formula	symmetry	system	method	remark	result
Al2Si2TeSe	P2/m	-	rev-vdW-DF2	-	volume per atom 25.5 Å³ per atom
Au2HgSiSeTe3	P1	-	EV93	-	hole effective mass (harmonic mean over directions) 0.458 m₀
TiV3Mn4	Fmmm	-	MS-B86bl	-	total magnetic moment per atom 0.04 μB/atom
Nb3CrC2N2	P3m1	spin-polarized, FM	r2SCAN meta-GGA	doubtful: it includes the strain energy of another functional's geometry	formation energy from the elements -0.73 eV per atom
CN	P-6m2	-	vdW-DF-cx	doubtful: it includes the strain energy of another functional's geometry	E − E(Pnnm) 2749 meV atom⁻¹
Ba4SnGeBi4	Cm	-	DFT (PBEsol)	-	volume per atom 36.9 Å³ per atom
Fe7Ni	Pmmm	-	r2SCAN meta-GGA	-	density of states within about 0.2 eV of the Fermi energy 0.546 states/eV per atom; DOS spin polarization near E_F -50.89 %; Voigt–Reuss–Hill shear modulus 67.34 GPa; polycrystalline Young's modulus (Hill) 179.7 GPa; largest on-site spin moment 2.998 Bohr magnetons; VRH Poisson's ratio 0.334
TaCo4Ge5	P4/mmm	-	r²SCAN+SOC	-	total magnetic moment per atom 0.35 μB/atom
FeAsP	P2/m	-	DFT (PBEsol)	-	volume per atom 13.5 Å³ per atom
MgCu2HfTe4	I-42m	-	r2SCAN meta-GGA	-	Voigt–Reuss–Hill shear modulus 13.88 GPa; polycrystalline Young's modulus (Hill) 38.07 GPa; elastic stiffness constant C11 61.30 GPa; elastic stiffness constant C12 43.30 GPa; elastic stiffness constant C13 41.80 GPa
FeNi12Ag3	P4/mmm	-	DFT (PBEsol)	-	crystal density 9.716 g/cm³; mean distance to the closest neighbouring atom 2.503 Å; unit-cell edge length a 3.594 Å; unit-cell parameter c 14.34 Å; average Fe-site bond length (12 nearest neighbors) 2.473 Å
Ti4PbC2Se	P-6m2	-	TM	doubtful: it includes the strain energy of another functional's geometry	formation energy from the elements -0.93 eV per atom